Simulation summary

Formula; Space group; System; Functional; Result
O23Rb6Si10; Amm2; -; r²SCAN shifted to the HSE06 gap; "direct-transition absorption onset at α = 1 × 10⁴ cm⁻¹ 6.51 eV; theoretical absorption onset energy minus bandgap 0.34 eV; direct-transition absorption onset at α = 10 × 10⁴ cm⁻¹ 8.30 eV; direct absorption coefficient at 589 nm 0.00 per μm; ideal solar cell efficiency for a 0.5 μm thick absorber with direct absorption only 0.0 %"
Fe2P2Sc; I4/mmm; Mössbauer signal from 57Fe nuclei; DFT-r2SCAN; "Fe isomer shift relative to α-Fe 0.16 mm/s; quadrupole splitting ΔE_Q of Fe -0.12 mm/s; zz component of the Fe electric-field-gradient tensor in its principal axis system -0.70 ×10²¹ V/m²; asymmetry parameter η of the Fe EFG tensor 0.00"
Sm-type Tm; -; -; DFT-r2SCAN; total magnetic moment μ_tot excluding 4f electrons 0.00 μB per formula unit
NbRh5Zn4; P4/mmm; -; DFT-r2SCAN; "ħω_p 4.22 eV; RMS Fermi velocity 4.03 ×10⁵ m/s; resistivity–mean free path product (ρλ) 12.4 ×10⁻¹⁶ Ω m²; lowest Drude plasma frequency 3.50 eV; Drude plasma energy (maximum over directions) 4.54 eV; resistivity scaling figure of merit ρλ for the best axis 10.5 ×10⁻¹⁶ Ω m²"